First-principles data

When Ba2O5Se [P2_1/c] is calculated with r²SCAN, the net spin moment is 0.0 Bohr magnetons per atom.
In the lab, HfO4Si (amorphous) shows a band gap of 6.0 eV. When hafnon (HfO4Si) is calculated with DD-r2SCANH with spin-orbit coupling, the theoretical E_gap is 8.6 eV.
We ran r²SCAN on Fe4Ge4Lu3 [Immm] and found that its average volume per atom is 17 Å³/atom.
We ran r²SCAN on CaO6Ti2Zn [R3] and found that its enthalpy of formation is -3.0 eV atom⁻¹.
We ran HSE on K4SnO4 [P-1] and found that its theoretical direct band gap is 4.07 eV.
We ran r2SCAN+rVV10 on Ni23Zr6 [Fm-3m] and found that its enthalpy of formation is -0.3 eV atom⁻¹.
When CdC6H6O6N2·5H2O [C2/c] is calculated with G0W0 with spin-orbit coupling, the theoretical E_gap is 7.2 eV.
We ran r²SCAN on AlBBaO4 [Cm] and found that its O vacancy formation energy E_vac at the surface is 5.52 eV.
We ran r²SCAN on L12 FePd3(111) surface [Pm-3m] (slab: large) and found that its r²SCAN adsorption energy of O is 0.51 eV, its CO adsorption energy (r2SCAN) is -1.49 eV and its E_ads(O) − E_ads(CO) (r²SCAN) is 1.995 eV.
When AsCuGeS [Pmm2] is calculated with r²SCAN, the mass density is 4.98 g/cc, the energy of cohesion is 3.56 eV atom⁻¹ and the density of states at the Fermi energy is 0.197 per eV per atom.
When H in an interstitial position (H_i) in TaW [Fd-3m] is calculated with r²SCAN, the H–host binding energy for a single guest atom is 0.02 eV, the relaxation volume Ω_rel of an interstitial hydrogen atom is 2.9 Å^3 and the change in total cell magnetisation on addition of one hydrogen atom is 0.00 μ_B.
We ran r²SCAN on antiperovskite BiNSr3(110) surface (remark: may be polar) and found that its surface energy γ is 1.3 J/m^2.